- Pd5Si (P-62m, hexagonal): PBEsol+DMFT calculated band gap 0.00 eV
- Sn5C4O (R-3m): DFT (r2SCAN) density of states within about 0.2 eV of the Fermi level 0.188 states/eV per atom, elastic constant C11 273.8 GPa, elastic constant C12 74.85 GPa, elastic constant C13 53.50 GPa, elastic constant C33 277.8 GPa, elastic constant C44 16.55 GPa
- Fe2Ga3 (P-3m1, trigonal): DFT-LDA magnetic moment 0.66 μB/atom
- CaMg2S3 (C2/m): DFT (PBEsol) formation energy -1.72 eV/atom
- NaCl-type InP, -1.5% equibiaxial strain in (001): MS2 density of states within about 0.2 eV of the Fermi level 0.493 states/eV per atom, mean Fermi velocity 7.026 10⁵ m/s
- Ca2ScCu4Ge3 (P-4m2, tetragonal): SCAN (remark: doubtful: it includes the strain energy of another functional's geometry) formation energy -0.45 eV/atom
- Pd5AuIn4 (P4/mmm, tetragonal), +3% equibiaxial strain in (100): MS-B86bl density of states within about 0.2 eV of the Fermi level 0.348 states/eV per atom
- Nb3Au2 (I4/mmm): DFT (PBEsol) bulk modulus 196 GPa